DFT results

EAM (force field) run on CuAg6Au5 (Immm) (remark: without LO-TO splitting) finished: maximum zone-center phonon frequency (no LO-TO splitting) = 166 cm⁻¹
DFT (PBEsol) run on VAl2O5 (Cmcm) (remark: without LO-TO splitting) finished: maximum zone-center phonon frequency (no LO-TO splitting) = 862 cm⁻¹
PET-OMAD-S (machine-learned potential) run on SrInSn4 (Immm) (remark: without LO-TO splitting) finished: maximum zone-center phonon frequency (no LO-TO splitting) = 135 cm⁻¹
DFT (PBEsol) run on In2Ga3AsSb4 (R3m) (remark: without LO-TO splitting) finished: maximum zone-center phonon frequency (no LO-TO splitting) = 240 cm⁻¹